## BGaNP (P-6m2, hexagonal), uniaxial [11-20] strain of +0.8%
PBE+D3(BJ) results
theoretical minimum direct band gap: 0.479 eV